Calculated properties

[DFT (PBEsol)] Na2LiSb [Fm-3m, No. 225]: largest normal-mode wavenumber at the simulation cell's Brillouin-zone center = 218.4 cm⁻¹
[HSE06 hybrid DFT] ordered Cs0.2Rb0.8I0.2Cl0.8 [Imm2, No. 44]: largest normal-mode wavenumber at the simulation cell's Brillouin-zone center = 141.6 cm⁻¹, mixing energy relative to CsRb4I5 and CsRb4Cl5 in the Immm structure = 15.42 meV per atom
[HSE06 hybrid DFT] CdZn2S2Se [Imm2, No. 44]: largest normal-mode wavenumber at the simulation cell's Brillouin-zone center = 308.3 cm⁻¹
[HSE06 hybrid DFT] Na2GeBrCl3 [Amm2, No. 38]: largest normal-mode wavenumber at the simulation cell's Brillouin-zone center = 211.4 cm⁻¹
[r2SCAN meta-GGA] YGaBAs3 [C2221, No. 20]: largest normal-mode wavenumber at the simulation cell's Brillouin-zone center = 554.9 cm⁻¹
[MACE-MPA-0+D3(BJ) (machine-learned potential)] CuAuAl2S4 [I-4, No. 82]: largest normal-mode wavenumber at the simulation cell's Brillouin-zone center = 433.1 cm⁻¹
[PET-MAD-S 1.6 (machine-learned potential)] Si4Ge3C [Cm]: largest normal-mode wavenumber at the simulation cell's Brillouin-zone center = 710.4 cm⁻¹, mixing energy relative to SiGe and SiC in the C2/m structure = 155.4 meV per atom
[PET-OMat-S (machine-learned potential)] ScRhCoCd [Imm2]: largest normal-mode wavenumber at the simulation cell's Brillouin-zone center = 217.7 cm⁻¹